- YSc₂N₃ in P3̄m1, no. 164: PET-OMat-S+D3(BJ) (machine-learned potential) bulk modulus B 186 GPa
- IrCu₃N in Pm3̄m, no. 221: SevenNet-0 (machine-learned potential) bulk modulus B 193 GPa
- AlGa2PAs2 in Imm2: PET-OMAD-S (machine-learned potential) bulk modulus B 70 GPa
- Hf₄PtZn in C2/m, no. 12: GGA-PBE bulk modulus B 129 GPa